* Hg (Cmmm): r²SCAN reflectivity (450 nm) 64 %, reflectivity (550 nm) 56 %, reflectivity (633 nm) 43 %, reflectivity (650 nm) 39 %
* MnBiRbTe3 (P21/m): r²SCAN+rVV10 average volume per atom 37.1 Å³ per atom